Calculated properties

Task: estimate the PBEsol+D3(BJ) result for monoclinic SnH$_{2}$F$_{2}$ [C2/c] (pressure: 2 GPa).
Answer: calculated E$_{gap}$ 4.70 eV